CuBiO3 (space group P21/c), (001) surface, 16.7 Å film by r2SCAN+D3(BJ)-ATM -> surface energy σ 0.5 J/m^2
CdHg3Se2Te2 (space group R3m), (11-20) surface, 6.7 Å film by HSE12 (remark: doubtful: it includes the strain energy of another functional's geometry) -> surface energy σ 0.2 J/m^2
orthorhombic Ca2BN2F (space group Pnma), (0 0 1) surface, slab thickness = 5.0 Å by r2SCAN -> surface energy σ 1.3 J/m^2
monoclinic cadmium metastannate (space group P2_1/m), (0 1 0) surface, slab thickness = 6.5 Å by r2SCAN -> surface energy σ 1.2 J/m^2
monoclinic TaNi4Ga (space group C2/m), (0 1 0) surface, slab thickness = 11.7 Å by vdW-DF2 (remark: doubtful: it includes the strain energy of another functional's geometry) -> surface energy σ 1.7 J/m^2
MgHgTe2 (space group I-42d), (110) surface, 9.1 Å film by PBEsol -> surface energy σ 0.3 J/m^2
orthorhombic CoPt2Cu4 (space group Immm), (1 0 0) surface, slab thickness = 5.3 Å by WC (remark: doubtful: it includes the strain energy of another functional's geometry) -> surface energy σ 2.3 J/m^2
BaPtZn3 (space group Cmc21), (010) surface, 6.0 Å film by HISS (remark: doubtful: it includes the strain energy of another functional's geometry) -> surface energy σ 0.5 J/m^2
LaNi2Al5 (space group Immm), (010) surface, 17.5 Å film by HSE06 (remark: doubtful: it includes the strain energy of another functional's geometry) -> surface energy σ 1.7 J/m^2
rhombohedral FeCo2Ni (space group R3m), (11-20) surface, slab thickness = 3.7 Å by HSE06 (remark: doubtful: it includes the strain energy of another functional's geometry) -> surface energy σ 1.9 J/m^2
monoclinic Rb2TcBr2I4 (space group C2/m), (0 0 1) surface, slab thickness = 18.9 Å by r2SCAN+SOC (remark: doubtful: it includes the strain energy of another functional's geometry) -> surface energy σ 0.1 J/m^2
tetragonal YScTe (space group P4/nmm), (1 0 0) surface, slab thickness = 10.5 Å by r2SCAN+SOC (remark: doubtful: it includes the strain energy of another functional's geometry) -> surface energy σ 0.9 J/m^2